First-principles data

Compound; Symmetry; lab value; Functional; Remark; Calculated bandgap energy [eV]
GaCaBaF7; P2/c; -; HSE06; -; 8.53
C16H15N3OS; P-1; -; HSE06; -; 4.45
RhMnAs2; Pmc21; -; HSE06; -; 0.00
MgH4S2Cl2; C2/m; -; HSE06; -; 4.85
CrPO4F; P-1; -; HSE06; -; 1.52
Nb2TiBa3O9; P-3m1; -; HSE06; -; 0.00
KBS4O14; Cc; -; HSE06; -; 7.86
KAgTeI6; P312; -; r2SCAN+rVV10; -; 1.43
SrBi2O6; P-31m; optical gap 2.0 eV (diffuse reflectance); GW (G0W0 from r2SCAN); -; 3.10
InHoTe2; R-3m; -; HSE06; 4f levels left out; 0.19
Fr2NaYCl6; Fm-3m; -; HSE06; -; 6.53
CrInTe2; R3m; -; HSE06; -; 0.00